First-principles data

According to PET-OMAD-S (machine-learned potential), the (100) facet of PbSnO₃ (C2/m) (12.5 Å film) has a surface energy per unit area of 0.36 J/m^2.

According to SevenNet-0 (machine-learned potential), the (110) facet of RuCoGaGe (F-43m) (10.4 Å film) has a surface energy per unit area of 1.01 J/m^2.

At the PET-OMat-S (machine-learned potential) level, the (110) facet of CaLa₂Ni₄Ga₂ (C2/m) (7.6 Å film) shows a surface energy per unit area of 1.05 J/m^2.

According to r2SCAN, the (010) facet of Mg₂PdAu₆ (C2/m) (7.9 Å film) has a surface energy per unit area of 1.21 J/m^2.

According to r²SCAN+D3(BJ)-ATM, the (100) facet of Ag₂InGaTe₄ (I-42m) (9.4 Å film) (remark: doubtful: it includes the strain energy of another functional's geometry) has a surface energy per unit area of 0.60 J/m^2.

According to HSE06, the (0001) facet of Ta₂Mo₃ (R-3m) (18.5 Å film) (remark: doubtful: it includes the strain energy of another functional's geometry) has a surface energy per unit area of 3.86 J/m^2.

According to HSE06, the (11-20) facet of AgNiS₂ (P6₃/mmc) (5.0 Å film) (remark: doubtful: it includes the strain energy of another functional's geometry) has a surface energy per unit area of 0.37 J/m^2.

At the r2SCAN level, the (110) facet of ZrRhCuIn (F-43m) (11.3 Å film) shows a surface energy per unit area of 1.54 J/m^2.

At the SG4 level, the (100) surface of Ca2Sc2Sb2P (I4/mmm) (12.1 Å film) (remark: doubtful: it includes the strain energy of another functional's geometry) shows a surface energy per unit area of 0.70 J/m^2.

At the PBEsol level, the (010) surface of Hg3SeTe2 (Imm2) (13.6 Å film) shows a surface energy per unit area of 0.17 J/m^2.

At the vdW-DF2 level, the (010) facet of Lu₂Si₂O₇ (P2₁/c) (5.3 Å film) (remark: doubtful: it includes the strain energy of another functional's geometry) shows a surface energy per unit area of 1.16 J/m^2.

According to r2SCAN, the (10-10) facet of Fe₃Sn (P6₃/mmc) (9.3 Å film) (remark: doubtful: it includes the strain energy of another functional's geometry) has a surface energy per unit area of 1.12 J/m^2.

According to r2SCAN, the (101) surface of MoCuAl4 (P4/mmm) (6.7 Å film) (remark: doubtful: the cells may differ in a second way, such as a distortion that only some of them made, so their differences needn't come from the stated change) has a surface energy per unit area of 1.07 J/m^2.

According to PET-OMat-S (machine-learned potential), the (100) surface of K2CdSbH (P21/m) (21.2 Å film) has a surface energy per unit area of 0.11 J/m^2.

According to HSEsol, the (100) facet of YAuCuSi₂ (I-4m2) (12.1 Å film) (remark: doubtful: it includes the strain energy of another functional's geometry) has a surface energy per unit area of 1.67 J/m^2.

At the HSE06 level, the (10-10) facet of IrCo₅ (P-62m) (7.5 Å film) (remark: doubtful: it includes the strain energy of another functional's geometry) shows a surface energy per unit area of 1.11 J/m^2.

According to r²SCAN+rVV10+SOC, the (001) facet of YWN₃ (Cmcm) (6.0 Å film) (remark: doubtful: it includes the strain energy of another functional's geometry) has a surface energy per unit area of 1.38 J/m^2.

According to PET-MAD-S 1.6 (machine-learned potential), the (010) surface of NaLiTe (Pnma) (4.6 Å film) has a surface energy per unit area of 0.40 J/m^2.

At the PBEsol level, the (110) facet of Sr₂RuH₆ (Fm-3m) (10.6 Å film) shows a surface energy per unit area of 0.76 J/m^2.

At the SevenNet-l3i5 (machine-learned potential) level, the (100) facet of Ba₂NiB₂O₆ (C2/m) (12.3 Å film) shows a surface energy per unit area of 0.59 J/m^2.

At the LDA level, the (101) facet of gamma-ZrH (8.1 Å film) shows a surface energy per unit area of 1.83 J/m^2.

According to LDA, the (11-20) facet of HgZnSSe (R3m) (8.1 Å film) (remark: doubtful: it includes the strain energy of another functional's geometry) has a surface energy per unit area of 0.30 J/m^2.

At the LDA level, the (100) facet of ZrIrPtZn (I-4m2) (10.2 Å film) (remark: doubtful: it includes the strain energy of another functional's geometry) shows a surface energy per unit area of 2.49 J/m^2.

At the r2SCAN level, the (110) facet of TiTaFeCo (F-43m) (8.4 Å film) (remark: doubtful) shows a surface energy per unit area of 2.56 J/m^2.

According to PBEsol+SOC, the (10-10) facet of ZrNiAl-type GdPdAl (6.2 Å film) has a surface energy per unit area of 1.42 J/m^2.

According to SevenNet-l3i5 (machine-learned potential), the (101) facet of Zr₅GaSn₂ (I4/mcm) (12.2 Å film) has a surface energy per unit area of 1.27 J/m^2.

At the r2SCAN level, the (110) facet of Sc₄AgCu (P4/mmm) (9.1 Å film) (remark: doubtful) shows a surface energy per unit area of 1.23 J/m^2.

At the LDA level, the (110) surface of TiFeCuAl (F-43m) (16.6 Å film) (remark: doubtful: it includes the strain energy of another functional's geometry) shows a surface energy per unit area of 2.25 J/m^2.

At the HSE03 level, the (001) facet of Hf₂TaGe₆ (C222) (6.9 Å film) (remark: doubtful: it includes the strain energy of another functional's geometry) shows a surface energy per unit area of 1.74 J/m^2.

According to PBEsol, the (010) facet of SrAg₂GeS₄ (Pmn2₁) (13.0 Å film) has a surface energy per unit area of 0.21 J/m^2.

At the r²SCAN+SOC level, the (100) facet of BaIrRhB₂ (I-4m2) (5.8 Å film) shows a surface energy per unit area of 1.62 J/m^2.

At the PET-MAD-S 1.6 (machine-learned potential) level, the (110) facet of Y₂ScRh₃ (P4/mmm) (9.3 Å film) shows a surface energy per unit area of 1.43 J/m^2.